| Compound | Space group | Case | Functional | Remark | Surface energy [J/m²] |
|---|---|---|---|---|---|
| Ag$_{2}$MgSiTeSe$_{3}$(001) | Cm, #8 | - | r2SCAN | may be polar | 0.79 |
| face-centered cubic yttrium(311) | - | - | r2SCAN | - | 1.12 |
| Ba2Nb5O9 | P4/mmm | (001) surface | r2SCAN | - | 1.11 |
| Li$_{2}$MgCl$_{4}$(211) | Imma, #74 | - | r2SCAN | - | 0.27 |
| Ta5Ge3 | I4/mcm | (112) surface | r2SCAN | - | 2.11 |
| Ti$_{4}$V$_{3}$(01$\bar{1}$5) | R$\bar{3}$m, #166 | - | r2SCAN | - | 2.08 |
| AgMg$_{2}$GaTe$_{4}$(102) | I$\bar{4}$2m, #121 | - | r2SCAN+rVV10 | - | 0.45 |
| Sr4Fe3O10 | I4/mmm | (001) surface | r2SCAN | - | 0.63 |
| inverse perovskite Ti$_{3}$InC(111) | - | - | r2SCAN | - | 2.42 |
| Mg$_{2}$Pd$_{4}$AlSn(01$\bar{1}$5) | R$\bar{3}$m, #166 | - | r2SCAN | - | 1.23 |
| P2S3 | Pnma | (100) surface | r2SCAN+rVV10 | - | 0.19 |
| Pd$_{6}$Si(112) | Cmcm, #63 | - | r2SCAN | - | 1.56 |